First-principles data

compound  case  theory  remark  F-N distance at the transition state (a bond that the reaction breaks) [Å]  lower bound on the transition state's imaginary frequency [cm-1]
clean NiO(100) slab  etch step NF3(g) → F (on 1 Ni) + NF2 (on 1 Ni) (NF3 breaking its N-F bond), cell area 1.38 nm²  r²SCAN+rVV10  no Hubbard U  1.66  599